Simulation summary

DFT-r2SCAN run on Y2Ni2Zn15 (R-3m) finished: colour CIELAB (L*) = 80, colour CIELAB (a*) = 4, colour CIELAB (b*) = 0.00, colour CIELAB (C*) = 4
r2SCAN+rVV10 run on Rb3K2BaBr6 (C2/m) finished: absorption of a small sphere in water (400 to 700 nm) = 2.0 μm²/μm³, absorption of a small sphere in water (700 to 1350 nm) = 11 μm²/μm³
DFT-r2SCAN run on Mn6Co5Ru (Immm) finished: states at the Fermi level = 0.84 per eV per atom
DFT-r2SCAN run on Heusler Fe2TiSn (Fm-3m) finished: unscreened plasma energy of free electrons = 2.71 eV, lowest plasmon = 18.54 eV, sunlight absorbed by an opaque piece = 47 %, daylight through a 10 nm film = 27 %, mean interband ε2 from 800 to 2500 nm = 32
DFT-r2SCAN run on Sr2RhPd3Ga4 (P-4m2) finished: electrons per atom (filled shells, Ga 4p) = 2.2, band centre from the Fermi level (filled shells, Ga 4p) = -2.81 eV
DFT-r2SCAN run on LaIr2Si (Cmcm) finished: reflectance (450 nm) = 50 %, reflectance (550 nm) = 52 %, reflectance (633 nm) = 50 %, reflectance (650 nm) = 51 %
r2SCAN+U run on Cs2NaTi3F12 (R-3m) finished: electrons per atom (filled shells, Cs 5p) = 6.0, band centre from the valence band top (filled shells, Cs 5p) = -8.83 eV, electrons per atom (filled shells, Ti 3d) = 2.0, band centre from the valence band top (filled shells, Ti 3d) = -3.76 eV, electrons per atom (filled shells, F 2p) = 5.6, band centre from the valence band top (filled shells, F 2p) = -5.77 eV
r2SCAN+rVV10 run on Ir(SH)Se (P3m1) finished: mean Bader charge (Ir) = 0.42 e, mean Bader charge (H) = 0.03 e, mean Bader charge (Se) = -0.28 e, mean Bader charge (S) = -0.18 e
r2SCAN+rVV10 run on K2TlCuBr4 (Cmcm) finished: energy above hull = 52 meV/atom, cohesive energy = 3.05 eV/atom, density = 4.36 g/cm³, formation energy with spin-orbit coupling = -1.243 eV/atom
DFT-r2SCAN run on CsSi (I4_1/acd) finished: distance to the next valence band = 0.00 eV
DFT-r2SCAN run on Ag7Au2 (P-31m) finished: states at the Fermi level per eV per atom of its element (Ag 4d) = 0.038, states at the Fermi level per eV per atom of its element (Au 5d) = 0.074
r2SCAN+rVV10 run on C10H6N4O4S2 (P21/c) finished: electron effective mass = 3.20 electron masses
DFT-r2SCAN run on C11b WSi2 finished: plasma frequency = 2.73 eV, rms Fermi velocity = 7.77 ×10⁵ m/s, resistivity times mean free path = 51.5 ×10⁻¹⁶ Ω m², lowest plasma frequency = 2.62 eV, highest plasma frequency = 2.96 eV, resistivity times mean free path along best axis = 45.3 ×10⁻¹⁶ Ω m²; vs experiment: plasma energy 1.7 eV (in the basal plane, optical)
r2SCAN+rVV10 run on SrZrSb2 (R-3m) finished: interband ε2 (3 eV) = 11, interband ε2 (5 eV) = 8.0
DFT-r2SCAN run on Ag2In2Ga (C2/m) finished: width of hyperbolic range = 0.00 eV, mean interband ε2 from 800 to 2500 nm = 57
DFT-r2SCAN run on Ti6AlC4 (Cmcm) finished: bulk modulus = 191 GPa
r2SCAN+rVV10 run on Sr2MnZrSe5 (Cmc2_1) finished: distance to the next valence band of its spin = 0.04 eV
DFT-r2SCAN run on Nb4Ni (Fmmm) finished: elastic constant (C44) = 58.1 GPa, elastic constant (C55) = 57.7 GPa, elastic constant (C66) = 41.7 GPa
DFT-r2SCAN run on LaMnRuGe2 (I-4m2) finished: absorption of a small sphere in water (400 to 700 nm) = 15 μm²/μm³, absorption of a small sphere in water (700 to 1350 nm) = 4.6 μm²/μm³
r2SCAN + SOC run on KSbI4 (C2/m) finished: valence spin splitting = 0.00 meV, valence spin splitting coefficient α = 0.00 eV Å, conduction spin splitting = 0.00 meV, conduction spin splitting coefficient α = 0.00 eV Å
DFT-r2SCAN run on MoIrSi (Pnma) finished: bulk modulus = 275 GPa
DFT-r2SCAN run on La2Ir4SnGe3 (P-4m2) finished: plasma frequency = 3.79 eV, rms Fermi velocity = 4.79 ×10⁵ m/s, resistivity times mean free path = 17.4 ×10⁻¹⁶ Ω m², lowest plasma frequency = 2.30 eV, highest plasma frequency = 4.35 eV, resistivity times mean free path along best axis = 13.5 ×10⁻¹⁶ Ω m²
r2SCAN+U run on Ca2CrNb2O8 (P-1) finished: electron density of states mass = 8.0 m_e, effective density of conduction states at 300 K = 5.6e+20 per cm³, distance to the next conduction band of its spin = 0.09 eV, hole density of states mass = 27 m_e, effective density of valence states at 300 K = 3.6e+21 per cm³, distance to the next valence band of its spin = 0.48 eV
DFT-r2SCAN run on Sc2AsS (P6_3/mmc) finished: volume = 19 Å³ per atom